Computed values

| Crystal | Space group | Case | Theory | Remark | Quadrupole coupling eQVzz/h of ²⁷Al [MHz] | Net spin on the atom (in its Voronoi cell) [electrons] |
|---|---|---|---|---|---|---|
| alpha-alumina | - | complex of C on the Al site and N on the O site, charge +1, spin 1/2, about C1 symmetry, nucleus: Al with 5 O at 1.84 to 1.97 Å and 1 N at 2.05 Å, 2.05 Å from the atom with the most spin | PBEsol on HSE06 geometries | this charge is never the stable one | 3.72 | 0.003 |
| wurtzite AlN | P63mc | vacancy of Al next to a vacancy of N, charge -1, spin 1/2, about Cs symmetry, nucleus: Al with 3 N at 1.84 to 1.85 Å, with the most spin, mean of 2 alike | PBEsol on HSE06 geometries | - | 19.4 | 0.240 |